Calculated properties

zinc-blende AlAs (F-43m, #216)
functional: DFT (PBE)
calculated smallest direct gap: 1.780 eV
measured: smallest direct gap = 3.0 eV (approximate)

Nb1 O5 Ta1 (Pmm2, #25)
functional: HSE06@PBE
calculated smallest direct gap: 4.620 eV

Ag1 Cu1 O1 (Cmme, #67), at 2.5 GPa
functional: GW (G₀W₀@PBE)
remark: doubtful: the gap is so narrow that the bands may be crossed or inverted
calculated smallest direct gap: 0.142 eV

Ba1 O6 Pb1 Zr2 (P4/mmm, #123)
functional: PBE0@PBE
calculated smallest direct gap: 5.534 eV